Calculated properties

As1 Bi1 Ga2(11-20) surface [R3m, No. 160], 4.2 Å film / revPBE (remark: doubtful: it includes the strain energy of another functional's geometry) / E_surf: 0.2 J/m2